{"compound": "a-Se-As (43 at.% As, balance Se)", "method": "r2SCAN", "remark": "a learned potential made the glass", "static dielectric constant ε0": 12.4}
{"compound": "amorphous Ta91Zn9 oxide", "method": "r2SCAN", "remark": "a learned potential made the glass", "static dielectric constant ε0": 20.0}
{"compound": "a-Se-Ge-Sb-Te (25 at.% Ge, 24 at.% Sb and 23 at.% Te, balance Se)", "method": "r2SCAN", "remark": "a learned potential made the glass", "static dielectric constant ε0": 30.4}
{"compound": "amorphous hafnium tantalum aluminum oxide (Hf₀.₃₅Ta₀.₃₅Al₀.₃O₂.₀₂₅)", "method": "r2SCAN", "remark": "a learned potential made the glass", "static dielectric constant ε0": 15.9}